Ir2CuZn [P4mm], -0.75% uniaxial strain along [100] by optB88-vdW => volume per atom 14 Å³/atom